Computed values

| crystal | space group | system | functional | result | experimental value |
|---|---|---|---|---|---|
| Sr2Se3 | I4_1md | at 2 GPa | BLYP | computed direct band gap 0.311 eV | - |
| CsKSe | F-43m | - | r²SCAN+D3(BJ) | cell volume per atom 43.5 Å3/atom | - |
| zinc-blende CdSe | F-43m | +1.5% uniaxial strain along [110] | HSE | computed bandgap energy 1.43 eV | unstrained CdSe (zinc blende, F-43m): band gap = 1.71 eV |
| W3V | Cmmm | - | r²SCAN+rVV10 | computed bandgap energy 0.00 eV | - |
| CuAgAl2Se4 | I-4 | - | TASK | harmonic mean of the directional hole effective masses 0.837 m₀ | - |
| palladium monogermanide (PdGe) | P2_13 | at 15 GPa | optB88-vdW | density of states within about 0.2 eV of the Fermi energy 0.306 states/eV per atom | - |
| rock-salt TiN | Fm-3m | +1% biaxial strain in the (001) plane | GGA-PBEsol | density of states within about 0.2 eV of the Fermi energy 0.409 states/eV per atom; average Fermi velocity 7.201 10⁵ m/s; free-carrier plasma energy averaged over all directions 7.802 eV; free-carrier plasma energy in the ab plane 7.753 eV; intraband plasma frequency ω_p (E ∥ c) 7.899 eV; mean ρ_0 × λ over crystal directions 6.028 10⁻¹⁶ Ω m² | unstrained TiN (Fm-3m): plasma energy = 7 eV |
| Co2HfSi2 | I4/mmm | at 6 GPa | GGA-PBEsol | density of states within about 0.2 eV of the Fermi energy 0.476 states/eV per atom; G_Hill 124.5 GPa; VRH Young's modulus 316.9 GPa; C11 360.4 GPa; C12 165.9 GPa; C13 162.0 GPa | - |
| LiZrIrSi | F-43m | - | GGA-PBEsol | ΔE_f -0.84 eV per atom | - |
| HgZnSeS | Cc | - | Stillinger-Weber (force field) | lowest ω_opt(Γ) (< 0 if imaginary) 77.98 cm-1 | - |
| Li10N3Br | P-6m2 | - | GGA-PBEsol | lowest ω_opt(Γ) (< 0 if imaginary) 22.46 cm-1 | - |
| CuNb2S5O | P1 | - | r²SCAN | density ρ 3.683 g/cc; mean nearest-neighbour distance 2.164 Å; unit cell dimension a 4.939 Å; cell parameter along the b axis 6.037 Å; unit cell dimension c 7.497 Å; avg. distance from O to its 2 NNs 1.945 Å | - |